Hf<sub>8</sub>NiGe<sub>3</sub> (P422) by MACE-MPA-0 (machine-learned potential) → formation energy from the elements -0.56 eV atom⁻¹
CaLaAsSe (R3m) by r²SCAN+SOC (remark: doubtful: it includes the strain energy of another functional's geometry) → formation energy from the elements -2.02 eV atom⁻¹
NaBa<sub>3</sub>SrTa<sub>3</sub>O<sub>12</sub> (R-3m) by MACE-MPA-0 (machine-learned potential) → formation energy from the elements -3.03 eV atom⁻¹
Sc<sub>4</sub>AsTe<sub>3</sub> (I4/mmm) by r²SCAN → formation energy from the elements -1.38 eV atom⁻¹
Sr4HfTiO8 (Cmmm) by SCAN (remark: doubtful: it includes the strain energy of another functional's geometry) → formation energy from the elements -3.48 eV atom⁻¹
ordered Hf<sub>0.5</sub>Zr<sub>0.5</sub>S<sub>2</sub> (Cm) by rev-vdW-DF2 → formation energy from the elements -1.71 eV atom⁻¹
RbScTl2Cl6 (R3) by MACE-MPA-0 (machine-learned potential) → formation energy from the elements -1.79 eV atom⁻¹
CdHg3S2Te2 (R3m) by r²SCAN → formation energy from the elements -0.26 eV atom⁻¹
TaWS4 (Pmmn) by r²SCAN+D3(BJ)+SOC → formation energy from the elements -1.12 eV atom⁻¹
Sn<sub>6</sub>AsP<sub>2</sub>Se<sub>6</sub> (C2/m) by PET-MAD-S 1.6 (machine-learned potential) (remark: doubtful: it includes the strain energy of another functional's geometry) → formation energy from the elements -0.23 eV atom⁻¹
Nb<sub>4</sub>B<sub>7</sub>C (P-6m2) by MS-B86bl → formation energy from the elements -0.48 eV atom⁻¹
AgCu<sub>3</sub>Al<sub>2</sub> (P3m1) by PET-OMAD-S (machine-learned potential) → formation energy from the elements -0.04 eV atom⁻¹
Hf2Zr3Rh3 (Immm) by r²SCAN → formation energy from the elements -0.61 eV atom⁻¹
FeAl<sub>3</sub> (P4<sub>2</sub>/mnm) by SevenNet-0 (machine-learned potential) → formation energy from the elements -0.33 eV atom⁻¹ [lab value: FeAl3 (C2/m): formation enthalpy -112.1 kJ/mol, or -0.29054 eV/atom (298 K)]
Sc<sub>3</sub>Pd<sub>2</sub>In<sub>3</sub> (P-62m) by PBEsol → formation energy from the elements -0.73 eV atom⁻¹
FeIr<sub>3</sub>Ga<sub>2</sub> (P4/mmm) by PET-OMat-S (machine-learned potential) → formation energy from the elements -0.26 eV atom⁻¹
Y5PtS4 (I4/mmm) by r²SCAN → formation energy from the elements -2.09 eV atom⁻¹
Na<sub>2</sub>TiTeO<sub>6</sub> (R3) by MACE-MPA-0 (machine-learned potential) → formation energy from the elements -2.11 eV atom⁻¹
Rb<sub>2</sub>In<sub>3</sub> (I4/mmm) by HSE06 → formation energy from the elements -0.19 eV atom⁻¹
Mn<sub>2</sub>Fe<sub>10</sub>CoNi (Amm2) by SOGGA (remark: doubtful: it includes the strain energy of another functional's geometry) → formation energy from the elements 0.05 eV atom⁻¹
Nb<sub>2</sub>Co<sub>3</sub>Zn<sub>2</sub> (R-3m) by MACE-MPA-0 (machine-learned potential) → formation energy from the elements -0.13 eV atom⁻¹
Sc5SiSeS4 (C2/m) by MACE-MPA-0 (machine-learned potential) → formation energy from the elements -1.66 eV atom⁻¹
Se<sub>2</sub>PtS<sub>6</sub> (C2/m) by PET-MAD-S 1.6+D3(BJ) (machine-learned potential) → formation energy from the elements -0.02 eV atom⁻¹
In3AlGaP5 (C2221) by r²SCAN → formation energy from the elements -0.45 eV atom⁻¹
Heusler TiRu<sub>2</sub>Si by HSE06 (remark: doubtful: it includes the strain energy of another functional's geometry) → formation energy from the elements -1.18 eV atom⁻¹
Zr<sub>3</sub>TiMo<sub>2</sub>N<sub>6</sub> (C2/m) by PBEsol → formation energy from the elements -1.20 eV atom⁻¹
BaTeSe<sub>2</sub> (P4mm) by r²SCAN → formation energy from the elements -1.22 eV atom⁻¹
AgRhAl₄Cu₄ (P4/m) by HSE06 (remark: doubtful: it includes the strain energy of another functional's geometry) → formation energy from the elements -0.43 eV atom⁻¹
CrAu<sub>8</sub>Ag<sub>2</sub> (P-1) by SevenNet-0 (machine-learned potential) (remark: not the ground state) → formation energy from the elements 0.00 eV atom⁻¹
YSc<sub>4</sub>Pd<sub>5</sub> (P4/mmm) by r²SCAN+SOC (remark: doubtful: it includes the strain energy of another functional's geometry) → formation energy from the elements -0.91 eV atom⁻¹
Mg<sub>2</sub>Cd<sub>3</sub>S<sub>4</sub>Te (R3m) by LDA (remark: doubtful: it includes the strain energy of another functional's geometry) → formation energy from the elements -0.84 eV atom⁻¹
YLuBi<sub>2</sub>O<sub>8</sub> (C2) by PBEsol → formation energy from the elements -2.07 eV atom⁻¹